KTlCl2 in R3m by DFT-PBEsol (remark: without LO-TO splitting) -> highest Γ-point phonon frequency 160 cm⁻¹